Calculated properties

crystal; case; functional; remark; EA [eV]
Sn2SbPCl2; sheet, on the lattice of Sn2AsPCl2; HSE06@PBE; doubtful; 3.62
Se3 Zr1; isolated sheet; optB86b-vdW; -; 5.07
Ag1 Bi1 Cl4; isolated sheet, uniaxial strain of +1% parallel to the shortest primitive vector; HSE06@PBE; -; 4.32
Ge1 S2 Sn1; isolated sheet; r²SCAN; -; 3.77
GeP; sheet, +2.25% biaxial strain in its plane; HSE; -; 3.76
Mo1 S4 W1; isolated sheet, biaxial in-plane strain ε = +1%; HSE06@PBE; -; 3.90
As1 Cl1 Te1; isolated sheet; HSE; -; 3.69
W2SeTe3; sheet, +1.5% biaxial strain in its plane; GGA-PBEsol; doubtful; 4.51
As1 In2 Sb1 Se3 Te3; isolated sheet; GGA-PBEsol; -; 4.99
H1 O3 P1 Sn1; isolated sheet, uniaxially strained in-plane by +2.25%, normal to a shortest lattice vector; SCAN; -; 1.85
In2 S1 Se1; isolated sheet; GGA-PBE; doubtful; 4.70
S1 Se3 W2; isolated sheet, uniaxially strained in-plane by -0.8%, normal to a shortest lattice vector; r²SCAN; doubtful; 3.85
Pd1 Pt1 S2 Se2; isolated sheet, uniaxial strain of +0.75% parallel to the shortest primitive vector; GGA-PBEsol; -; 4.14
Ge1 Te1; isolated sheet; PBE+SOC; -; 3.38
Mo1 Se2; isolated sheet; GGA-PBEsol; -; 3.77
Mo1 O6 W1; isolated sheet, biaxial in-plane strain ε = +1.5%; rVV10; doubtful; 7.22
InSe; sheet; DFT-LDA; -; 4.52
InGaSe2; sheet, +0.75% biaxial strain in its plane; optB86b-vdW; doubtful; 4.56
Bi3SbS3Te3; sheet; PBE+D3; doubtful; 4.66
S4 Sn1 Ti1; isolated sheet, biaxial in-plane strain ε = +1%; GGA-PBEsol; -; 6.65
Sc2SeTe2; sheet; r²SCAN; -; 4.97
SnSb2S2Te2; sheet, +0.5% biaxial strain in its plane; revPBE; doubtful; 4.17
SnBiSbTe4; sheet, +3% biaxial strain in its plane; r²SCAN; doubtful; 4.74
HfTiSe4; sheet, on the lattice of HfZrSe4; r²SCAN; -; 5.40